Calculated properties

Crystal & Space group & Case & Method & Remark & Result \\
\hline
amorphous In-Ga-Zn oxide (In:Ga:Zn = 2:1:2) & - & In atom (with a share of the trapped electrons; neighbours O at 2.15, 2.19, 2.20 and 2.57 Å; nearest metal In at 2.93 Å; 1.46 Å from the defect) at an O vacancy (charge 0; the missing O was bonded to 2 In and 1 Ga; nearest metals In at 1.5 Å, In at 2.0 Å, Ga at 2.1 Å, Ga at 3.2 Å and Zn at 3.4 Å) & DFT (r2SCAN) & not checked against measurements; a learned potential made the glass; with the core hole its sign may differ & ΔE$_{B}$(In 1s, initial state) with respect to the pristine-film In average 0.29 eV; initial-state In 1s core-level binding energy shift relative to the same atom in the defect-free structure -0.03 eV \\
amorphous Ga-Zn-O with Ga:Zn = 5:1 & - & O atom (neighbours Ga at 1.88 Å (which has 4 O), Ga at 1.90 Å (5 O), Ga at 1.91 Å (4 O); 2.16 Å from the defect) at an O vacancy (charge +2; the missing O was bonded to 2 Ga and 1 Zn; nearest metals Ga at 2.1 Å, Ga at 2.5 Å, Zn at 2.6 Å, Ga at 2.9 Å and Ga at 3.3 Å) & r²SCAN with half a core hole & such values missed their lab check; a learned potential made the glass; includes a lasting rearrangement of the glass & O K-edge XAS onset shift vs. the same atom in the defect-free structure 0.72 eV; shift in the center of gravity of the O K-edge absorption relative to the same atom without the defect -0.37 eV \\
the reaction (Cp)* → CHCHCHCHCH* on Al-terminated Ni2Al3(10-11) & - & - & harmonic transition-state theory on RPBE//rev-vdW-DF2 & - & log10 of the forward rate constant in s⁻¹ at 200 °C -4.0; log10 of the forward rate constant in s⁻¹ at 300 °C -1.0; log10 of the forward rate constant in s⁻¹ at 400 °C 1.2; log₁₀ of the backward rate constant k$_{b}$ (s⁻¹) at 300 °C 1.5 \\
α-quartz SiO$_{2}$ & P3$_{2}$21 & (Li$_\text{i}$–Mg$_\text{Si}$) defect complex, lowest-energy configuration for each charge state & DFT (r2SCAN) & the spin is unsure; the supercell may bias an open shell's anisotropy; not checked against measurements & lowest principal value of the elastic dipole tensor for q = +1, E$_{F}$ = E$_{VBM}$ (positive = expansive) 1.3 eV; intermediate principal value of the elastic dipole tensor (positive = expansive) for charge state +1, Fermi level at the VBM 3.5 eV; largest principal elastic dipole component, q = +1, Fermi level referenced to and set at the VBM (positive sign for lattice dilation) 10.2 eV \\
normal Ga-O bond in the near-interface region of SiO$_{2}$ on the polar faces of GaN & - & 0.0 Å into the GaN from interface 1, the Ga face, (0001), of GaN against SiO2, total charge 0, reaction: Ga-O + H2 → Ga-H + H-O & hybrid DFT (HSE06) & one path at one site in one model; an end point may not be fully relaxed; not checked against measurements & ΔE‡ (forward) 0.09 eV; E$_{TS}$ − E$_{FS}$ 0.99 eV; reaction energy, ΔE -0.90 eV \\
the aqueous cleavage of the Si-N bond of Si(OH)3-NHSi(OH)3 (a cluster model of silicon nitride) by water (helped by NH3) & - & 3 further explicit waters, etchant at 1 mol/L, an alternative to the lowest path found, associative path & r²SCAN-D4/SMD//B3LYP-D4 & this method missed its lab check; ωB97M-V's Si-N barriers are far below those from measured etch rates & Δ‡G at 25 °C (greatest increase from the reactants or any preceding local minimum) 50.2 kJ/mol \\
clean Ir(111) & - & C atom (in C7H9Ru; bonded to H, 2 C and Ru; one of 4 alike) of the adsorbed product of the step Ru(EtCp)2 → Ru(EtCp)* + EtCp*, surface coverage 0.98 nm⁻² & r²SCAN ΔSCF on r²SCAN+rVV10 geometries & its lab check passed, but had no case like this; the product may have lower forms & BE(C 1s) relative to the Fermi edge with single-line experimental calibration 284.39 eV \\
monoclinic ZrO2 & P21/c & C on O's site next to Ti on Zr's site, charge -1, spin 1/2, on the O site with 4 Zr at a mean 2.21 Å, about C1 symmetry, nucleus: Zr with 6 O at 2.04 to 2.30 Å and 1 C at 2.35 Å, 2.35 Å from the atom with the most spin & DD-PBE0 on HSE06 geometries & not checked against measurements; this charge is never the stable one & e²qQ/h (⁹¹Zr) -22.5 MHz \\
rhombohedral LaAlO$_{3}$ & R$\bar{3}$c & (H$_\text{i}$–H$_\text{i}$) defect complex, charge 0, atom: O with 2 Al at 1.91 Å and 4 La at 2.45 to 3.10 Å, 2.1 Å from the defect & HSE06 ΔSCF on r²SCAN geometries & such values missed their lab check & O 1s XPS chemical shift relative to the defect-free host -0.23 eV \\
(0001) surface of β-Si$_{3}$N$_{4}$ bearing 6.0 OH and 6.0 NH per square nanometer & - & band of the bend of OH bonded to Si (3 modes per cell) at the reacting site before the step O-H* + HfCl4 → O-HfCl3* + HCl, cell area 1.5 nm² & DFT (PBEsol) & not checked against measurements & IR intensity per cell with the field normal to the surface 78 km/mol \\
bare (010) surface of NiSi (space group Pnma, b < a and b < c) & - & surface Ni atom (bonded to 5 Si, and to B of the adsorbate; 0.1 Å below the adsorbate-free surface's top heavy atom) beside intact adsorbed BH3, surface coverage 0.89 nm⁻² & RPBE ΔSCF on r²SCAN+rVV10 geometries & its lab check passed, but had no case like this; the thin slab distorts; the surface is metastable, as it has a lower form & XPS chemical shift of Ni 2p3/2 from the substrate component -0.59 eV \\
amorphous indium gallium zinc oxide with an atomic ratio of In:Ga:Zn = 1:1:2 & - & Ga atom (bonded to 4 O; 3.41 Å from the defect) at an O vacancy holding one H (charge +1; as H on metal; the missing O was bonded to 1 In and 2 Zn; nearest metals Zn at 1.9 Å, Zn at 1.9 Å, In at 2.8 Å, Ga at 3.2 Å and Ga at 3.4 Å) & LAK on r²SCAN geometries & such values missed their lab check; a learned potential made the glass & ⁷¹Ga QCC (C_Q) -8.8 MHz \\
aqueous-phase Si–Br bond cleavage by H2O in a Si(SiH$_{3}$)$_{3}$–Br cluster representing silicon after halogen etching & - & extra explicit H2O: 2, medium: pure water, mechanism: associative & ωB97M-V/C-PCM//B3LYP-D4 & this method missed its lab check; the change with temperature is unreliable; rough, as its top isn't a saddle & log10 of the Eyring rate constant per bond (s⁻¹) in pure water at 80 °C 7.2; log10 of the Eyring rate constant per bond (s⁻¹) in pure water at 160 °C 6.9 \\
amorphous indium gallium zinc oxide with an atomic ratio of In:Ga:Zn = 4:1:1 & - & O atom (bonded to 3 In and 1 Zn at 2.06 to 2.22 Å), no defects, quench #5 & DFT (r2SCAN) & such values missed their lab check; a learned potential made the glass & ¹⁷O NMR quadrupolar coupling parameter C_Q 2.70 MHz; η$_{Q}$ 0.79 \\
amorphous In-Ga-Zn oxide (In:Ga:Zn = 1:2:1) & - & Ga atom (bonded to 4 O; 3.16 Å from the defect) at an O vacancy (charge +2; the missing O was bonded to 1 In and 2 Ga; nearest metals In at 2.4 Å, Ga at 2.4 Å, Zn at 2.7 Å, Zn at 2.8 Å and Zn at 3.0 Å) & HSE06 on r²SCAN geometries & such values missed their lab check; a learned potential made the glass; the sign means little, as η is near 1 & ⁷¹Ga QCC (C_Q) -10.7 MHz \\
clean Ru(0001) & - & band of the Mo-F stretch of F bonded to Mo and Ru (mixed with the skeletal bend at Mo bonded to five F and three Ru; skeletal bend at Ru bonded to F and 9 Ru; the lower in wavenumber of 2 such; one mode per cell) at the reacting site after the step MoF6 → MoF5* + F*, cell area 1.0 nm² & DFT (PBEsol) & not checked against measurements; the product may have lower forms & IR intensity per cell with the field normal to the surface 0.0 km/mol \\
interstitial hydrogen in low-density amorphous InGaZnO$_{4}$ (4.75 g/cm³) & - & sample #1, 168 atoms & r²SCAN + transition-state theory & a learned potential made the glass; not checked against measurements & H/D diffusivity ratio, D$_{H}$/D$_{D}$, at 100 °C 1.9; H/D diffusivity ratio, D$_{H}$/D$_{D}$, at 200 °C 1.9; H/D diffusivity ratio, D$_{H}$/D$_{D}$, at 300 °C 1.8; H/D diffusivity ratio, D$_{H}$/D$_{D}$, at 400 °C 1.7 \\
amorphous Ga-Zn-O with Ga:Zn = 2:1 & - & O vacancy holding one H (charge 0; as H on metal; the missing O was bonded to 2 Ga and 1 Zn; nearest metals Ga at 1.8 Å, Ga at 2.0 Å, Zn at 2.4 Å, Ga at 3.6 Å and Ga at 3.6 Å) & hybrid DFT (HSE06) & not checked against measurements; a learned potential made the glass; it may ionize in a larger cell & ΔE vs. the mean of the q+1 and q−1 charge states (state q never stable if ΔE > 0) 0.75 eV \\
zinc-blende GaP & F-43m & interstitial Mn & DFT (r2SCAN) & - & nearest-neighbour distance d$_{NN}$ of Mn (neighbour: P), charge +2 2.39 Å; nearest-neighbour distance d$_{NN}$ of Mn (neighbour: P), charge +1 2.33 Å; nearest-neighbour distance d$_{NN}$ of Mn (neighbour: P), charge 0 2.30 Å \\
hydroxylated (001) surface of anatase TiO$_{2}$ with 4.7 terminal OH groups per nm² & - & C atom (bonded to 2 O and C) of intact adsorbed EtCOOH, surface coverage 0.78 nm⁻² & r²SCAN+rVV10 & the real surface's full reconstruction is left out & d$_{min}$(C–O) 1.26 Å; max. C-O bond distance 1.27 Å; bonded C–C distance 1.50 Å; vertical distance above the highest heavy atom of the adsorbate-free surface 1.3 Å \\
amorphous Ga-Zn-O with Ga:Zn = 1:5 & - & O atom (bonded to 1 Ga and 3 Zn; 3.32 Å from the defect) at interstitial H (charge -1; as a hydroxyl; nearest metals Zn at 2.3 Å, Zn at 2.4 Å, Zn at 2.6 Å, Ga at 2.6 Å and Zn at 2.6 Å) & DFT (r2SCAN) & not checked against measurements; a learned potential made the glass; metals trap two of the electrons, and in HSE06 such forms are almost never as stable as charge +1; includes a lasting rearrangement of the glass; without the cell's charged background, about 0.2 eV higher per unit of positive charge; with the core hole its sign may differ & ΔE$_{B}$(O 1s, initial state) with respect to the pristine-film O average 0.42 eV; initial-state O 1s core-level binding energy shift relative to the same atom in the defect-free structure -0.30 eV \\
Si-O bond breaking by the H$_{3}$PO$_{4}$/H$_{3}$O⁺ pair in the water-solvated Si(CH$_{3}$)(OH)$_{2}$-OSi(OH)$_{3}$ cluster model of a low-dielectric-constant organosilicate & - & associative mechanism, 3 additional explicit waters, preformed etchant complex at 1 mol/L & ωB97M-V/SMD//B3LYP-D4 & this method missed its lab check & ΔG of the product complex vs. separated reactants (25 °C) 31.2 kJ/mol \\
amorphous indium gallium zinc oxide with an atomic ratio of In:Ga:Zn = 10:1:1 & - & O atom (bonded to 3 In and 1 Zn; to 3 In without the defect; 3.63 Å from the defect) at interstitial H (charge -1; as a hydroxyl; nearest metals In at 2.5 Å, In at 2.7 Å, In at 2.8 Å, Ga at 2.8 Å and Ga at 2.9 Å) & HSE06 on r²SCAN geometries & such values missed their lab check; a learned potential made the glass; it may ionize in a larger cell; metals trap two of the electrons, and in HSE06 such forms are almost never as stable as charge +1 & ¹⁷O NMR quadrupolar coupling parameter C_Q 4.02 MHz \\
Mo(C$_{6}$H$_{6}$)* → Mo* + C$_{6}$H$_{6}$* on the Mo(110) surface & - & - & harmonic transition-state theory on rev-vdW-DF2 & this method missed its lab check on barriers; an adsorbate's ring lies on the surface, and has nearly left its metal & log10 of the forward rate constant in s⁻¹ at 200 °C 8.6; log10 of the forward rate constant in s⁻¹ at 300 °C 9.4; log10 of the forward rate constant in s⁻¹ at 400 °C 10.0 \\